DFT results

DFT-PBEsol gives copper aluminum ditelluride [P3m1, #156] a Hill-averaged shear modulus G<sub>H</sub> of 18.73 GPa, an aggregate Young's modulus Y (VRH) of 50.45 GPa, an elastic tensor component C<sub>11</sub> of 80.06 GPa, an elastic tensor component C<sub>12</sub> of 49.57 GPa, an elastic tensor component C<sub>13</sub> of 31.19 GPa and an elastic tensor component C<sub>33</sub> of 110.2 GPa.